Simulation summary

## Ag$_{2}$CdSnTe$_{3}$S (Cm, monoclinic)
r²SCAN+rVV10 results
net moment: 0.00 μB per atom

## Mg$_{3}$AsN (Cmcm, orthorhombic)
r²SCAN results
net moment: 0.00 μB per atom

## Li$_{7}$CuCl$_{8}$ (Fm$\bar{3}$m, cubic)
r²SCAN results
net moment: 0.00 μB per atom

## ordered MgSe$_{0.5}$S$_{0.5}$ (P$\bar{4}$m2, tetragonal)
r²SCAN results
net moment: 0.00 μB per atom

## Re$_{2}$B$_{3}$ (P6$_{3}$/mmc, hexagonal)
GGA-PBEsol results
net moment: 0.00 μB per atom

## Li$_{5}$RhPd$_{4}$In$_{6}$ (F$\bar{4}$3m, cubic)
r²SCAN+rVV10 results
net moment: 0.00 μB per atom

## CuTaO3 (C2/m)
r²SCAN+U+rVV10 results
net moment: 0.00 μB per atom

## KNa$_{3}$Ga$_{4}$Te$_{8}$ (P2, monoclinic)
r²SCAN+rVV10 results
net moment: 0.00 μB per atom